| Crystal | Symmetry | System | Method | Remark | Calculated band-gap energy [eV] |
|---|---|---|---|---|---|
| molybdenum tungsten selenide Mo2WSe6 | Cm, no. 8 | - | r2SCAN+D3(BJ) | - | 1.06 |
| TaW3Mo4 | Pmmm | +1.5% biaxial strain in the (100) plane, other dimensions held | r2SCAN | - | 0.00 |
| Ba2Ag3Ga | Pmm2 | - | r2SCAN+SOC | - | 0.00 |
| barium indium oxide Ba3InO | Pm-3m, no. 221 | +1% biaxial strain in the (001) plane | HSE06 | - | 0.00 |
| ordered Sc0.5Al0.5N | P-4m2, no. 115 | +1% biaxial strain in the (001) plane | HSE06 | - | 3.29 |
| Sn3Ge3S2Te4 | Cm | - | PBEsol | doubtful: the cells may differ in a second way, such as a distortion that only some of them made, so their differences needn't come from the stated change | 0.21 |
| NaLiMgS2 | P3m1 | - | SCAN | - | 3.58 |
| Al3InNPAs2 | Amm2, no. 38 | - | r2SCAN | - | 0.00 |